First-principles data

Sn3Ge3Si2 in R3m was studied in PET-OMat-S (machine-learned potential), where its shear modulus (Hill average) equals 27.65 GPa, its Young's modulus (Hill average) equals 69.95 GPa, its elastic constant C11 equals 85.00 GPa, its elastic constant C12 equals 27.27 GPa, its elastic constant C13 equals 30.23 GPa and its elastic constant C33 equals 102.6 GPa.
Within rigid-ion Morse (force field), cuprite (Cu₂O) (+4.5% shear strain between [110] and [001]) is found to have an energy relative to the unstrained cell of 1.640 meV/atom and a shear stress of 0.916 GPa.
tetragonal NaLiRaSnS₄ in I-4 (on the lattice of NaLiRaSnSe4) was studied in HSE06 hybrid DFT, where its mean distance to the nearest neighbour equals 2.651 Å and its mean distance from the S site to its 3 nearest neighbours equals 2.667 Å.
monoclinic Hg₅Sn₂S₇ in C2/m (at 2 GPa) was studied in r2SCAN meta-GGA, where its reflectance at 589 nm equals 29.08 %, its refractive index at 589 nm equals 2.375, its extinction coefficient at 589 nm equals 1.416, its refractive index at 193 nm equals 1.182 and its extinction coefficient at 193 nm equals 1.632.
Within r2SCAN+D4+SOC, tetragonal Rb₂SrCdBi₂ in P-4m2 is found to have a formation energy of -0.6 eV per atom.
Within HSE06 hybrid DFT, Zr3VCN3 in P4/mmm (on the lattice of Zr3HfCN3) is found to have a calculated band gap of 0.0 eV.
Within DFT-LDA, tetragonal Cs₂TlCl₅ in I4mm is found to have a mean electron effective mass of 0.45 electron masses.
Hf3GeN2 in P63/mmc was studied in r2SCAN meta-GGA, where its calculated band gap equals 0.0 eV.
Within DFT (PBEsol), orthorhombic TiSe in Pnma (-0.8% uniaxial strain along [001]) is found to have a density of states within about 0.2 eV of the Fermi level of 0.543 states/eV per atom, an energy relative to the unstrained cell of 0.387 meV/atom and a uniaxial stress, positive in tension of -0.884 GPa.
W4Pd5Pt3 in C2 was studied in r2SCAN meta-GGA, where its density equals 17.07 g/cm³, its mean distance to the nearest neighbour equals 2.720 Å, its lattice constant a equals 9.199 Å, its lattice constant b equals 8.253 Å, its lattice constant c equals 4.818 Å and its β of the conventional cell equals 99.75 °.
cubic Ta₃Os in Pm-3n was studied in DFT (PBEsol), where its volume equals 17 Å³ per atom.
monoclinic Sc₅HfN₅ in C2/m (at 3 GPa) was studied in mBEEF, where its density of states within about 0.4 eV of the Fermi level equals 0.279 states/eV per atom.
Pb2ZnSnTe4 in P2/m was studied in N12, where its density of states within about 0.2 eV of the Fermi level equals 0.154 states/eV per atom.
Within r2SCAN meta-GGA, InGaAl8As4Bi6 in Pm is found to have a formation energy of -0.2 eV per atom.
tetragonal PbAg₂S₂ in I4₁/amd was studied in HSE06 hybrid DFT, where its formation energy equals -0.3 eV per atom.
cubic Ba₂ScAuS₆ in Fm-3m was studied in MACE-MPA-0 (machine-learned potential), where its shear modulus (Hill average) equals 18.50 GPa, its Young's modulus (Hill average) equals 50.29 GPa, its elastic constant C11 equals 97.01 GPa, its elastic constant C12 equals 40.69 GPa, its elastic constant C44 equals 13.88 GPa and its Poisson's ratio (Hill average) equals 0.359.
orthorhombic Ba₃Sr₃Zn₂CdGa₃ in Imm2 was studied in r2SCAN meta-GGA, where its volume equals 32 Å³ per atom.
NaTe3 in C2/m was studied in DFT (PBEsol), where its formation energy equals -0.3 eV per atom. Experiment gives NaTe3 (P-3c1) a formation enthalpy of -210.6 kJ/mol.
cubic Mo₆SnPb in Pm-3 was studied in r2SCAN meta-GGA, where its formation energy equals 0.2 eV per atom.
triclinic UNi₂P₂O₁₀ in P-1 was studied in PBEsol+SOC, where its net magnetic moment equals 0.0 μB per atom.
cubic Kr in Fm-3m was studied in DFT-LDA, where its calculated smallest direct gap equals 6.837 eV. In experiments on Kr (solid, Fm-3m), the band gap is 11.7 eV.
Within HSE06 hybrid DFT, MgLi2SiTe4 in I-42m is found to have a density of 3.968 g/cm³, a mean distance to the nearest neighbour of 2.610 Å, a lattice constant a of 6.188 Å, a lattice constant c of 12.60 Å and a mean distance from the Te site to its 4 nearest neighbours of 2.701 Å.
Within HSE06 hybrid DFT, orthorhombic TiB in Pnma (+3% uniaxial strain along [100]) is found to have a density of states within about 0.2 eV of the Fermi level of 0.339 states/eV per atom, an energy relative to the unstrained cell of 12.45 meV/atom and a uniaxial stress, positive in tension of 12.45 GPa.
orthorhombic SrPbGeSe₄ in Ama2 (+2.4% shear strain between [100] and [010]) was studied in r2SCAN meta-GGA, where its median energy of the optical transitions equals 4.623 eV, its energy relative to the unstrained cell equals 0.563 meV/atom and its shear stress equals 0.261 GPa.
cubic Mn₃Sn in Pm-3n was studied in DFT (PBEsol) (remark: not the ground state), where its formation energy equals 0.2 eV per atom.
trigonal AuPd₂CuSn₂ in P3m1 (+1% uniaxial strain along [1-100], other dimensions held) was studied in GAM, where its density of states within about 0.2 eV of the Fermi level equals 0.312 states/eV per atom, its energy relative to the unstrained cell equals 0.779 meV/atom and its uniaxial stress, positive in tension equals 1.751 GPa.
Within TPSSh, Sc2Te3 in Fddd (at 2 GPa) is found to have a calculated band gap of 0.3 eV.
Within r2SCAN+D3(BJ), monoclinic ScSb₃Se₄Te₂ in Cm (-1% uniaxial strain along [010]) is found to have a mean electron effective mass of 0.32 electron masses.
tetragonal PdNiInSb in P4mm was studied in RPA@r2SCAN, where its formation energy equals -0.2 eV per atom.
Within r2SCAN meta-GGA, trigonal TlGeP in P3m1 is found to have a calculated band gap of 0.0 eV.
Within PET-OMat-S (machine-learned potential), hexagonal Ag₃Ge in P6₃/mmc (remark: without LO-TO splitting) is found to have a highest zone-center phonon frequency of 142 cm⁻¹.
Within HSE06 hybrid DFT, rhombohedral Li₃MoO₃H₃ in R3 is found to have a volume of 10 Å³ per atom.